## SrV<sub>2</sub>O(PO<sub>4</sub>)<sub>2</sub>(1 0 0) slab (space group Pnma), Sr-terminated, with O, half a plane of O and P beneath, from the bulk band edges
r²SCAN+U results
ionization potential: 2.9 eV

## YbAu<sub>2</sub>Si<sub>2</sub>(0 0 1) slab (space group I4/mmm), terminated by half a plane of Au, with Si beneath
DFT (r2SCAN) results
scalar surface stress ½ Tr f (positive if tensile): 0.9 N/m

## C9H7AgN2 (space group P21), oxygen substituting for nitrogen (O(N)), Wyckoff site 2a, x = 0.02, y = 0.51, z = 0.29
hybrid DFT (HSE06) results
(0/+1) level relative to the valence band maximum: 2.23 eV
(0/+1) level's depth below the conduction band minimum: 1.54 eV
(-1/0) level relative to the valence band maximum: 3.57 eV
(-1/0) level's depth below the conduction band minimum: 0.20 eV

## TaMoN (space group P4/nmm), single chromium impurity atom
DFT (r2SCAN) results
remark: it replaces Ta; with a chemical potential of -1.63 eV for the replaced atom
impurity solution energy relative to its pure element: 0.14 eV

## 4H-silicon carbide, Si–C complex (Si<sub>C</sub>–C<sub>i</sub>)
hybrid DFT (HSE06) results
remark: Si_C–C_i(+2) has rearranged away from the named sites
pair binding energy (positive if bound) for Si<sub>C</sub><sup>0</sup> + C<sub>i</sub><sup>+2</sup> -> (Si<sub>C</sub>-C<sub>i</sub>)<sup>+2</sup>: 3.24 eV

## ordered Sr<sub>0.5</sub>Ca<sub>0.5</sub>O(10-17) slab (space group R-3m), terminated by half a plane of Ca, with O beneath
DFT (r2SCAN) results
change in distance of the outermost Ca atoms from the slab midplane on relaxation: -0.09 Å

## sphene (calcium titanium silicate) (space group C2/c), Ti-on-Si antisite (Ti<sub>Si</sub>)
r²SCAN with HSE06 band edges results
number of unpaired electrons (q = +4): 2
number of unpaired electrons (q = +1): 1
number of unpaired electrons (q = 0): 0.00

## wurtzite aluminum nitride, Cr hopping between interstitial positions, neutral
RPA+ on HSE06's orbitals results
remark: At the highest saddle the closed shell isn't the lowest electronic state; If the spin changes on the way, to 4 unpaired electrons, the barrier in r2SCAN could be as low as 1.31 eV; If the spin changes on the way, to 4 unpaired electrons, the barrier in HSE06 could be as low as 1.23 eV; If the spin changes on the way, to 2 unpaired electrons, the barrier in r2SCAN in the smaller cell could be as low as 1.58 eV; this method missed its lab check
barrier height for (0 0 1) in-plane migration: 2.83 eV